First-principles data

At the HSE06 with spin–orbit coupling level, mobile electrons in tetragonal TiPdSr₂O₆ (space group I4/m, no. 87) shows a S at carrier concentration 1e+18 cm⁻³ and T = 300 K of -546 μV/K, a S at carrier concentration 1e+19 cm⁻³ and T = 300 K of -349 μV/K, a S at carrier concentration 1e+20 cm⁻³ and T = 300 K of -166 μV/K and a S at carrier concentration 1e+21 cm⁻³ and T = 300 K of -53 μV/K.
At the r²SCAN with spin–orbit coupling level, mobile electrons in monoclinic Bi₂Ca₂O₂S₃ (space group C2/m, no. 12) shows a peak thermoelectric power factor per relaxation time at 300 K of 19 ×10¹⁰ W/(m K² s), a peak thermoelectric power factor per relaxation time at 600 K of 29 ×10¹⁰ W/(m K² s) and a peak thermoelectric power factor per relaxation time at 900 K of 36 ×10¹⁰ W/(m K² s).
According to DFT-r2SCAN, hexagonal LaSiO₃F (space group P6̄2c, no. 190) has an ordinary index of refraction no (E ⊥ c) of 1.765 and a refractive index nc (E ∥ c) of 1.764.
At the r²SCAN+rVV10 and r²SCAN level, Mg4CdSe5 (space group P3m1) shows a highest thickness-shear piezoelectric coupling K² of 6.0 %, a maximum effective transverse piezoelectric stress constant of a clamped thin film of 0.42 C m⁻² and a maximum harvesting FOM (e31,f)²/(ε_0ε_r) of 2.5 GPa.
According to r²SCAN+U, orthorhombic AlGaMnO₄ (space group Cmcm, no. 63) (T = 600 K) has a lattice thermal conductivity κL of an individual 100 nm crystallite along the a axis of 4.2 W/mK, a grain-interior phonon thermal conductivity parallel to b at 100 nm grain size of 3.6 W/mK and a lattice contribution to the thermal conductivity along c within one grain of size 100 nm of 8.0 W/mK.
According to r²SCAN+rVV10, tetragonal SnMnTl₂Te₄ (space group I4̄2m, no. 121) (T = 300 K) has an ω at 50% κph accumulation of 23 cm^-1 and an ω at 90% κph accumulation of 172 cm^-1.
At the r²SCAN with spin–orbit coupling level, free holes in trigonal ZrSrTeO₆ (space group P3̄1c, no. 163) shows a S at carrier concentration 1e+18 cm⁻³ and T = 600 K of 803 μV/K, a S at carrier concentration 1e+19 cm⁻³ and T = 600 K of 604 μV/K, a S at carrier concentration 1e+20 cm⁻³ and T = 600 K of 406 μV/K and a S at carrier concentration 1e+21 cm⁻³ and T = 600 K of 212 μV/K.
At the DFT-r2SCAN level, the Ba 3d core level of BaGd2O4 (space group Pnma) (reference: barium, in space group 229) shows a core-electron binding energy (CEBE) measured from the VB top of 778.00 eV, a core-electron binding energy shift (ΔCEBE) of -2.50 eV, an initial-state contribution to the core-level shift of -4.14 eV and a screening contribution to the core-level shift of 1.65 eV.